Relaxed structures from a DFT study of interstitial H near the interface of SiO2 on Si(001) (model 2)

They can include metastable forms and reference structures, such as a clean host or a free molecule. Learned potentials proposed many of the starting structures, and made any amorphous part.

A periodic cell (H7O84Si167, charge +1), relaxed in r2SCAN:
258
Lattice="12.1738 0 0 0 12.1738 0 0.0833 -0.0539 29.9199" pbc="T T T"
H 12.111 8.163 0.048
Si 9.048 6.941 0.203
Si 7.031 10.743 0.548
O 7.837 7.935 0.647
Si 4.108 5.25 0.688
Si 0.941 0.42 0.817
O 8.581 5.573 0.928
H 3.519 1.218 1.125
Si 10.045 3.018 1.092
O 3.883 6.806 1.058
Si 11.148 7.754 1.085
O 2.043 11.424 1.128
Si 4.904 1.745 1.238
Si 0.01 4.104 1.234
Si 10.914 11.659 1.263
Si 7.315 8.834 1.942
O 2.984 9.102 1.869
Si 6.143 0.042 2.224
Si 8.723 4.596 2.24
Si 1.134 2.342 2.299
Si 4.733 3.751 2.379
Si 3.542 7.658 2.414
Si 2.509 10.564 2.446
Si 9.917 1.16 2.482
Si 12.045 6.079 2.469
Si 10.99 9.659 2.456
Si 6.734 4.271 3.542
Si 5.585 8.003 3.51
Si 7.928 0.659 3.639
Si 9.031 9.187 3.616
Si 4.344 11.49 3.619
Si 2.952 3.004 3.689
Si 1.796 6.68 3.701
Si 10.265 5.461 3.825
Si 0.634 10.222 3.821
Si 11.644 1.818 3.876
Si 6.123 6.127 4.899
Si 3.672 1.159 4.98
Si 7.303 2.474 4.995
Si 9.634 7.352 5.047
Si 4.934 9.712 5.022
Si 8.488 10.989 5.018
Si 2.385 4.842 5.053
Si 0.044 12.105 5.125
Si 10.967 3.658 5.161
Si 1.218 8.431 5.166
Si 4.286 5.478 6.311
Si 1.887 0.559 6.419
Si 5.481 1.826 6.354
Si 9.107 3.031 6.428
Si 7.851 6.702 6.405
Si 11.498 7.886 6.433
Si 3.097 9.091 6.406
Si 6.701 10.358 6.407
Si 10.332 11.537 6.402
Si 0.613 4.27 6.488
Si 6.091 0.009 7.742
Si 4.876 3.656 7.718
Si 3.673 7.269 7.749
Si 9.733 1.188 7.762
Si 1.245 2.395 7.771
Si 8.495 4.871 7.765
Si 12.137 6.088 7.819
Si 7.274 8.528 7.77
Si 10.933 9.725 7.781
Si 2.477 10.916 7.777
Si 7.916 0.579 9.114
Si 11.579 1.773 9.118
Si 3.062 3.033 9.117
Si 6.682 4.245 9.127
Si 1.827 6.71 9.123
Si 5.459 7.913 9.134
Si 9.104 9.115 9.126
Si 0.615 10.328 9.116
Si 4.287 11.567 9.123
Si 10.313 5.457 9.155
Si 3.662 1.199 10.494
Si 7.283 2.385 10.467
Si 10.937 3.593 10.463
Si 2.435 4.869 10.457
Si 6.093 6.095 10.477
Si 9.72 7.311 10.492
Si 1.219 8.53 10.508
Si 4.865 9.752 10.493
Si 8.52 10.94 10.493
Si 12.188 12.128 10.512
Si 9.111 2.954 11.815
Si 0.594 4.243 11.786
Si 4.267 5.476 11.817
Si 6.691 10.36 11.846
Si 1.852 0.559 11.876
Si 5.479 1.785 11.868
Si 7.904 6.723 11.854
Si 11.539 7.932 11.854
Si 3.038 9.181 11.867
Si 10.356 11.498 11.873
Si 1.239 2.434 13.137
Si 8.493 4.817 13.094
Si 12.115 6.061 13.128
Si 3.681 7.329 13.14
Si 9.702 1.129 13.214
Si 4.897 3.651 13.175
Si 7.344 8.592 13.223
Si 10.972 9.714 13.323
Si 6.027 12.118 13.266
Si 2.424 10.937 13.35
Si 1.793 6.728 14.375
Si 11.589 1.791 14.451
Si 3.074 3.027 14.494
Si 6.734 4.256 14.529
Si 10.264 5.422 14.466
Si 5.51 7.947 14.513
Si 7.86 0.509 14.604
Si 9.131 9.156 14.708
Si 0.591 10.339 14.765
Si 4.261 11.49 14.752
Si 2.536 4.969 15.684
Si 10.959 3.596 15.779
Si 6.349 6.189 15.816
Si 7.384 2.434 15.86
Si 9.395 7.104 15.876
Si 12.143 0.138 16.015
Si 3.657 1.273 15.958
Si 1.144 8.337 15.967
Si 4.849 9.554 16.119
Si 8.484 10.974 16.161
O 7.861 6.644 16.443
Si 0.604 4.479 16.94
Si 4.218 6.009 17.027
Si 11.477 7.277 17.136
Si 10.096 0.276 17.245
Si 5.547 1.973 17.204
Si 9.337 2.598 17.186
Si 1.788 0.901 17.341
Si 3.196 8.192 17.272
Si 6.742 9.936 17.544
O 12.122 5.845 17.605
O 5.287 3.305 18.107
H 2.151 11.948 18.238
O 5.995 0.826 18.26
Si 1.441 2.991 18.496
O 11.324 8.065 18.546
O 9.107 3.356 18.656
Si 4.243 4.385 18.709
O 2.968 8.462 18.885
Si 6.004 11.58 19.014
O 2.856 3.606 19.062
O 9.888 10.17 19.156
Si 7.269 8.385 19.369
Si 10.479 11.659 19.401
O 6.264 7.096 19.544
O 8.825 7.85 19.459
Si 10.232 8.656 19.552
O 4.508 11.316 19.605
O 0.415 2.907 19.758
O 12.045 11.669 19.883
O 4.861 4.916 20.117
Si 8.866 3.201 20.249
O 7.032 11.688 20.272
O 7.857 1.976 20.536
Si 2.89 8.281 20.486
H 7.032 9.202 20.583
O 9.626 0.073 20.656
Si 5.35 6.349 20.665
O 2.327 0.038 20.81
O 1.407 7.82 20.941
Si 3.616 11.222 20.941
Si 8.095 0.454 21.03
O 10.273 2.908 20.99
O 8.179 4.495 20.97
O 4.05 7.258 21.018
O 10.971 8.719 20.983
Si 11.865 2.751 21.179
O 3.133 9.709 21.178
Si 0.747 12.111 21.183
Si 12.162 7.91 21.714
O 0.153 1.321 21.774
O 11.594 6.395 21.794
O 6.244 5.984 22.006
O 4.543 11.576 22.213
O 0.127 3.871 22.252
Si 7.316 4.775 22.315
O 0.676 11.001 22.333
H 7.917 0.325 22.481
O 6.56 3.419 22.805
Si 11.95 5.293 22.898
O 0.129 8.625 23.175
O 4.98 1.471 23.645
O 8.237 5.235 23.573
Si 12.232 10.198 23.567
O 1.097 5.841 23.654
Si 4.603 12.082 23.729
O 10.718 10.733 23.788
H 5.713 6.44 23.878
O 10.806 5.256 24.024
Si 6.083 2.547 24.071
O 3.151 11.891 24.428
Si 9.402 4.762 24.604
O 5.703 11.335 24.626
O 9.498 3.144 24.682
O 8.203 10.603 24.734
O 5.613 6.304 24.831
O 7.291 1.809 24.858
O 0.963 10.475 24.899
O 6.328 8.829 24.968
Si 9.714 11.076 25.005
O 5.314 3.543 25.096
O 3.12 5.244 25.057
Si 1.527 5.519 25.148
O 9.646 0.518 25.217
Si 6.74 10.343 25.347
Si 8.812 1.89 25.433
Si 2.407 10.928 25.485
O 0.887 4.067 25.598
Si 4.192 4.376 25.817
Si 6.013 7.513 25.839
O 3.322 9.648 25.848
O 9.186 5.404 26.077
O 1.173 6.715 26.155
O 10.281 10.178 26.221
O 3.108 3.043 26.466
O 0.741 1.578 26.734
Si 1.362 3.056 26.741
O 7.306 7.133 26.723
O 4.798 7.785 26.865
O 2.241 11.714 26.901
O 8.785 2.233 27.008
O 6.711 10.522 26.973
H 3.658 2.55 27.113
O 4.721 5.087 27.138
Si 8.255 5.959 27.282
Si 3.744 8.933 27.252
O 12.022 8.568 27.519
Si 1.061 7.474 27.594
Si 11.123 9.931 27.562
Si 0.995 0.223 27.662
O 7.306 4.726 27.778
O 12.008 11.29 27.758
O 2.425 8.284 27.923
O 5.379 2.866 28.088
O 1.179 3.699 28.165
Si 5.78 4.454 28.194
O 5.486 0.252 28.26
O 4.466 9.975 28.27
Si 5.859 10.825 28.351
O 9.279 0.17 28.498
Si 8.867 1.734 28.53
O 9.122 6.562 28.512
O 0.9 6.274 28.688
O 10.029 9.834 28.767
Si 5.846 1.622 29.061
O 1.306 0.757 29.152
O 7.436 1.828 29.269
Si 1.304 4.82 29.334
O 9.858 2.672 29.393
O 5.496 5.105 29.625
Si 9.39 11.121 29.6
O 2.883 4.753 29.744

A periodic cell (H7O84Si167, net moment 1 μB), relaxed in r2SCAN:
258
Lattice="12.1738 0 0 0 12.1738 0 0.0833 -0.0539 29.9199" pbc="T T T"
H 12.123 8.18 0.055
Si 9.068 6.951 0.207
Si 7.027 10.748 0.538
Si 4.107 5.248 0.667
O 7.851 7.934 0.66
Si 0.934 0.408 0.816
O 8.604 5.576 0.926
H 3.526 1.231 1.117
Si 10.061 3.009 1.089
O 3.862 6.799 1.057
Si 11.164 7.756 1.09
O 2.044 11.422 1.141
Si 4.911 1.76 1.218
Si 0.024 4.097 1.217
Si 10.908 11.643 1.257
Si 7.315 8.842 1.938
O 2.985 9.099 1.884
Si 6.146 0.053 2.212
Si 8.733 4.591 2.23
Si 1.133 2.334 2.296
Si 4.736 3.758 2.369
Si 3.539 7.649 2.414
Si 9.92 1.15 2.48
Si 12.054 6.068 2.462
Si 10.993 9.655 2.464
Si 2.512 10.564 2.454
Si 6.738 4.272 3.533
Si 5.587 7.999 3.505
Si 7.928 0.66 3.635
Si 9.031 9.187 3.619
Si 4.352 11.496 3.614
Si 2.956 3.004 3.679
Si 1.795 6.675 3.703
Si 10.273 5.457 3.82
Si 0.635 10.222 3.827
Si 11.646 1.811 3.874
Si 6.128 6.125 4.896
Si 3.677 1.162 4.976
Si 7.307 2.477 4.99
Si 9.637 7.348 5.044
Si 4.938 9.713 5.016
Si 8.49 10.992 5.017
Si 2.39 4.837 5.051
Si 0.048 12.105 5.129
Si 10.971 3.654 5.157
Si 1.221 8.429 5.168
Si 4.29 5.477 6.309
Si 1.894 0.561 6.418
Si 5.487 1.828 6.351
Si 9.111 3.032 6.426
Si 7.855 6.701 6.404
Si 11.5 7.885 6.433
Si 3.102 9.092 6.404
Si 6.704 10.358 6.405
Si 10.334 11.538 6.403
Si 0.616 4.269 6.486
Si 6.095 0.01 7.74
Si 4.881 3.657 7.717
Si 3.679 7.269 7.746
Si 9.738 1.191 7.763
Si 1.25 2.396 7.772
Si 8.5 4.871 7.765
Si 12.141 6.087 7.818
Si 7.279 8.528 7.769
Si 10.937 9.726 7.781
Si 2.483 10.918 7.775
Si 7.92 0.581 9.113
Si 11.584 1.775 9.119
Si 3.067 3.035 9.117
Si 6.688 4.247 9.127
Si 1.832 6.712 9.123
Si 5.464 7.914 9.134
Si 9.108 9.117 9.126
Si 0.621 10.33 9.115
Si 4.292 11.569 9.123
Si 10.318 5.458 9.156
Si 3.668 1.201 10.495
Si 7.289 2.387 10.468
Si 10.944 3.596 10.466
Si 2.441 4.871 10.459
Si 6.099 6.096 10.478
Si 9.726 7.314 10.492
Si 1.225 8.532 10.508
Si 4.87 9.754 10.494
Si 8.526 10.943 10.493
Si 12.195 12.131 10.512
Si 9.117 2.957 11.817
Si 0.601 4.246 11.791
Si 4.273 5.479 11.819
Si 6.696 10.364 11.846
Si 1.859 0.562 11.877
Si 5.485 1.788 11.87
Si 7.911 6.727 11.855
Si 11.545 7.935 11.856
Si 3.044 9.183 11.869
Si 10.363 11.5 11.873
Si 1.248 2.437 13.142
Si 8.501 4.821 13.095
Si 12.123 6.066 13.133
Si 3.688 7.332 13.143
Si 9.712 1.131 13.214
Si 4.903 3.654 13.178
Si 7.351 8.596 13.223
Si 10.979 9.717 13.326
Si 6.034 12.123 13.267
Si 2.43 10.941 13.352
Si 1.801 6.733 14.381
Si 11.598 1.79 14.454
Si 3.082 3.034 14.503
Si 6.741 4.263 14.531
Si 10.271 5.423 14.468
Si 5.517 7.954 14.514
Si 7.871 0.513 14.602
Si 9.136 9.161 14.709
Si 0.598 10.342 14.769
Si 4.268 11.497 14.754
Si 2.541 4.976 15.694
Si 10.97 3.596 15.781
Si 6.352 6.197 15.819
Si 7.399 2.44 15.855
Si 9.402 7.107 15.876
Si 12.148 0.139 16.022
Si 3.666 1.278 15.965
Si 1.158 8.344 15.975
Si 4.86 9.564 16.12
Si 8.488 10.98 16.163
O 7.867 6.648 16.44
Si 0.609 4.478 16.954
Si 4.221 6.026 17.034
Si 11.487 7.283 17.134
Si 5.565 1.982 17.201
Si 9.35 2.6 17.19
Si 10.1 0.271 17.256
Si 1.794 0.903 17.347
Si 3.21 8.218 17.294
Si 6.748 9.949 17.549
O 12.123 5.849 17.606
O 5.311 3.323 18.088
H 2.161 11.945 18.235
O 6.03 0.84 18.252
Si 1.454 2.99 18.513
O 11.337 8.085 18.533
O 9.133 3.372 18.648
Si 4.262 4.393 18.704
O 3 8.527 18.899
O 2.884 3.598 19.041
Si 6.021 11.6 19.022
O 9.892 10.16 19.186
O 8.837 7.835 19.426
Si 7.283 8.381 19.355
Si 10.481 11.651 19.415
O 6.256 7.111 19.498
Si 10.241 8.64 19.558
O 4.526 11.372 19.619
O 0.466 2.907 19.796
O 12.053 11.669 19.868
O 4.87 4.928 20.104
Si 8.898 3.207 20.247
O 7.059 11.692 20.27
O 7.884 1.979 20.503
Si 2.941 8.329 20.508
H 7.063 9.194 20.574
O 9.641 0.069 20.671
Si 5.378 6.358 20.656
O 2.323 0.027 20.802
Si 8.11 0.469 21.035
O 10.306 2.881 20.968
O 8.241 4.501 20.975
O 4.073 7.266 20.999
O 1.444 7.908 20.951
O 10.975 8.66 20.988
Si 3.653 11.274 20.972
Si 11.89 2.737 21.208
O 3.245 9.738 21.221
Si 0.749 12.091 21.182
Si 12.197 7.899 21.73
O 0.157 1.294 21.784
O 11.717 6.36 21.799
O 6.309 5.996 21.941
O 4.554 11.734 22.223
O 0.131 3.838 22.297
Si 7.341 4.789 22.307
O 0.662 10.956 22.302
H 7.921 0.357 22.483
H 8.527 8.213 22.718
O 6.589 3.415 22.751
Si 12.015 5.276 22.947
O 0.115 8.611 23.193
O 8.251 5.224 23.582
Si 12.224 10.19 23.569
O 1.158 5.782 23.713
Si 4.595 0.014 23.768
O 4.961 1.581 23.759
O 10.713 10.739 23.788
O 10.82 5.294 24.018
Si 6.116 2.641 24.097
O 3.138 11.913 24.418
Si 9.429 4.786 24.612
O 5.707 11.399 24.619
O 9.55 3.171 24.722
O 7.333 1.845 24.828
O 8.205 10.643 24.764
O 6.322 8.881 24.949
O 0.964 10.481 24.881
O 3.243 5.214 25.012
O 5.614 6.353 24.958
Si 9.727 11.092 25.022
O 5.501 3.744 25.094
O 9.671 0.534 25.228
Si 1.659 5.4 25.186
Si 6.726 10.394 25.343
Si 8.838 1.911 25.438
Si 4.749 5.098 25.503
Si 2.388 10.973 25.491
O 0.98 3.974 25.604
Si 6.052 7.603 25.883
O 3.32 9.707 25.877
O 9.205 5.454 26.073
O 1.286 6.618 26.193
O 10.302 10.175 26.222
O 2.92 2.453 26.555
O 7.387 7.25 26.723
O 0.457 1.553 26.813
Si 1.384 2.908 26.764
O 4.862 7.909 26.933
O 2.153 11.749 26.887
O 8.773 2.23 27.019
O 6.671 10.542 26.975
O 4.731 5.163 27.12
H 3.63 2.648 27.176
Si 8.282 6.025 27.273
Si 3.734 8.998 27.283
O 12.019 8.5 27.49
Si 1.095 7.43 27.584
Si 11.127 9.871 27.567
Si 0.903 0.228 27.669
O 7.307 4.816 27.761
O 12.003 11.209 27.846
O 2.427 8.298 27.926
O 5.434 2.919 28.079
O 1.146 3.691 28.142
Si 5.773 4.511 28.154
O 5.505 0.296 28.262
O 4.417 10.057 28.315
Si 5.833 10.869 28.353
O 9.282 0.15 28.492
Si 8.877 1.719 28.532
O 9.157 6.59 28.519
O 0.922 6.278 28.729
O 10.005 9.783 28.759
Si 5.865 1.676 29.041
O 1.271 0.741 29.165
O 7.459 1.821 29.296
Si 1.312 4.786 29.296
O 9.88 2.645 29.398
O 5.494 5.126 29.613
Si 9.392 11.091 29.581
O 2.884 4.72 29.749

A periodic cell (H7O84Si167, net moment 1 μB), relaxed in r2SCAN:
258
Lattice="12.1738 0 0 0 12.1738 0 0.0833 -0.0539 29.9199" pbc="T T T"
H 12.093 8.153 0.04
Si 9.04 6.937 0.21
O 7.836 7.945 0.64
Si 7.027 10.745 0.552
Si 4.102 5.248 0.692
Si 0.941 0.421 0.822
O 8.556 5.57 0.924
H 3.512 1.229 1.101
Si 10.044 3.023 1.089
O 3.871 6.803 1.057
Si 11.14 7.75 1.09
O 2.043 11.423 1.124
Si 4.899 1.746 1.237
Si 0.007 4.104 1.24
Si 10.914 11.659 1.259
Si 7.314 8.836 1.946
O 2.983 9.103 1.86
Si 6.138 0.042 2.228
Si 8.721 4.595 2.241
Si 1.137 2.34 2.301
Si 4.73 3.751 2.381
Si 3.54 7.661 2.416
Si 2.507 10.563 2.446
Si 9.915 1.164 2.475
Si 12.044 6.08 2.473
Si 10.987 9.661 2.453
Si 6.734 4.269 3.54
Si 5.585 8.004 3.506
Si 7.928 0.66 3.636
Si 9.028 9.186 3.615
Si 4.339 11.493 3.621
Si 2.954 2.999 3.694
Si 1.797 6.68 3.704
Si 10.259 5.463 3.822
Si 0.632 10.22 3.82
Si 11.64 1.819 3.874
Si 6.118 6.126 4.89
Si 3.673 1.159 4.983
Si 7.301 2.474 4.989
Si 9.641 7.353 5.046
Si 4.933 9.71 5.018
Si 8.489 10.989 5.014
Si 2.387 4.841 5.053
Si 0.044 12.105 5.125
Si 10.961 3.661 5.159
Si 1.215 8.432 5.169
Si 4.286 5.48 6.311
Si 1.886 0.559 6.42
Si 5.483 1.826 6.356
Si 9.104 3.029 6.427
Si 7.852 6.7 6.397
Si 11.499 7.883 6.442
Si 3.097 9.092 6.406
Si 6.701 10.358 6.403
Si 10.332 11.535 6.404
Si 0.61 4.268 6.487
Si 6.093 0.007 7.743
Si 4.875 3.658 7.72
Si 3.672 7.267 7.75
Si 9.733 1.19 7.761
Si 1.243 2.394 7.771
Si 8.496 4.871 7.763
Si 12.141 6.086 7.822
Si 7.276 8.527 7.764
Si 10.936 9.725 7.783
Si 2.474 10.916 7.777
Si 7.918 0.576 9.114
Si 11.577 1.772 9.118
Si 3.062 3.032 9.116
Si 6.683 4.245 9.126
Si 1.83 6.71 9.127
Si 5.461 7.913 9.13
Si 9.104 9.114 9.124
Si 0.615 10.329 9.118
Si 4.287 11.566 9.122
Si 10.314 5.455 9.153
Si 3.661 1.198 10.493
Si 7.284 2.383 10.466
Si 10.937 3.593 10.464
Si 2.439 4.867 10.459
Si 6.093 6.095 10.475
Si 9.722 7.31 10.492
Si 1.22 8.531 10.511
Si 4.868 9.751 10.49
Si 8.523 10.939 10.493
Si 12.187 12.128 10.515
Si 9.112 2.953 11.816
Si 0.595 4.242 11.787
Si 4.269 5.474 11.817
Si 6.692 10.359 11.845
Si 1.852 0.557 11.876
Si 5.479 1.783 11.867
Si 7.906 6.723 11.854
Si 11.54 7.933 11.857
Si 3.041 9.178 11.865
Si 10.356 11.497 11.875
Si 1.242 2.432 13.137
Si 8.495 4.816 13.094
Si 12.116 6.061 13.128
Si 3.683 7.327 13.14
Si 9.702 1.128 13.215
Si 4.899 3.65 13.178
Si 7.347 8.592 13.224
Si 10.974 9.713 13.324
Si 2.426 10.935 13.347
Si 6.027 12.117 13.267
Si 1.796 6.726 14.375
Si 11.59 1.791 14.451
Si 3.076 3.025 14.497
Si 6.736 4.257 14.532
Si 10.264 5.422 14.467
Si 5.513 7.943 14.513
Si 7.86 0.509 14.605
Si 9.135 9.152 14.708
Si 0.595 10.337 14.764
Si 4.261 11.488 14.752
Si 2.535 4.966 15.686
Si 10.957 3.595 15.782
Si 6.352 6.19 15.818
Si 7.383 2.433 15.861
Si 9.397 7.101 15.879
Si 12.146 0.136 16.013
Si 3.66 1.271 15.96
Si 1.147 8.336 15.967
Si 4.85 9.552 16.116
Si 8.486 10.973 16.158
O 7.862 6.644 16.453
Si 0.6 4.48 16.941
Si 4.22 6.007 17.026
Si 11.479 7.277 17.134
Si 10.096 0.275 17.242
Si 5.548 1.972 17.205
Si 9.336 2.594 17.185
Si 1.788 0.904 17.341
Si 3.2 8.19 17.268
Si 6.743 9.935 17.541
O 12.124 5.847 17.614
O 5.284 3.298 18.118
H 2.152 11.956 18.246
O 6.002 0.829 18.266
Si 1.44 2.994 18.495
O 11.326 8.068 18.546
O 9.104 3.349 18.662
Si 4.242 4.386 18.709
O 2.969 8.463 18.885
Si 6.009 11.579 19.011
O 2.853 3.611 19.069
O 9.888 10.171 19.166
Si 7.27 8.387 19.364
Si 10.48 11.662 19.395
O 6.266 7.095 19.544
O 8.826 7.85 19.462
Si 10.233 8.655 19.55
O 4.513 11.319 19.607
O 0.418 2.908 19.763
O 12.047 11.668 19.883
O 4.861 4.915 20.12
Si 8.866 3.198 20.252
O 7.035 11.685 20.274
Si 2.893 8.282 20.483
O 7.857 1.976 20.552
H 7.032 9.198 20.583
O 9.631 0.077 20.653
Si 5.351 6.349 20.662
O 2.329 0.038 20.814
O 1.411 7.822 20.944
Si 3.619 11.223 20.94
Si 8.099 0.45 21.032
O 10.275 2.91 20.996
O 8.181 4.494 20.973
O 4.052 7.258 21.018
O 10.971 8.713 20.984
Si 11.867 2.749 21.181
O 3.137 9.709 21.179
Si 0.748 12.109 21.181
Si 12.164 7.907 21.713
O 0.154 1.318 21.777
O 11.601 6.39 21.794
O 6.246 5.987 22.006
O 4.544 11.577 22.214
O 0.127 3.866 22.26
Si 7.315 4.777 22.315
O 0.676 10.995 22.328
H 7.925 0.313 22.482
O 6.556 3.424 22.808
Si 11.952 5.29 22.902
O 0.128 8.621 23.176
O 4.979 1.473 23.646
O 8.237 5.237 23.573
Si 12.231 10.196 23.564
O 1.098 5.839 23.659
Si 4.604 12.082 23.729
O 10.718 10.733 23.783
H 5.717 6.449 23.871
O 10.805 5.258 24.026
Si 6.081 2.549 24.074
O 3.151 11.892 24.427
Si 9.4 4.763 24.606
O 5.705 11.337 24.625
O 9.498 3.144 24.677
O 8.204 10.604 24.73
O 5.614 6.311 24.823
O 7.292 1.811 24.856
O 0.964 10.477 24.894
O 6.33 8.831 24.965
Si 9.716 11.076 25.002
O 5.311 3.543 25.098
O 3.121 5.238 25.057
O 9.647 0.519 25.209
Si 1.529 5.517 25.152
Si 6.742 10.345 25.348
Si 8.814 1.89 25.431
Si 2.406 10.928 25.485
O 0.889 4.064 25.599
Si 4.188 4.37 25.825
Si 6.013 7.515 25.837
O 3.321 9.647 25.843
O 9.184 5.402 26.078
O 1.177 6.716 26.156
O 10.284 10.177 26.214
O 3.108 3.046 26.483
O 0.742 1.577 26.732
Si 1.357 3.056 26.749
O 7.308 7.132 26.717
O 4.798 7.789 26.861
O 2.239 11.713 26.899
O 8.791 2.233 27.003
O 6.714 10.523 26.971
H 3.658 2.573 27.147
O 4.722 5.092 27.137
Si 8.254 5.958 27.286
Si 3.745 8.937 27.25
O 12.022 8.57 27.513
Si 1.061 7.476 27.597
Si 11.12 9.932 27.562
Si 0.994 0.222 27.665
O 7.3 4.725 27.774
O 12.006 11.291 27.75
O 2.426 8.288 27.92
O 5.368 2.869 28.087
O 5.492 0.259 28.248
O 1.165 3.702 28.168
Si 5.776 4.457 28.199
O 4.467 9.983 28.261
Si 5.865 10.831 28.354
O 9.267 0.167 28.493
Si 8.869 1.734 28.529
O 9.119 6.56 28.513
O 0.901 6.275 28.686
O 10.023 9.836 28.759
Si 5.845 1.624 29.063
O 1.306 0.756 29.151
O 7.435 1.846 29.258
Si 1.3 4.821 29.343
O 9.868 2.668 29.383
O 5.493 5.11 29.626
Si 9.385 11.121 29.604
O 2.884 4.754 29.729
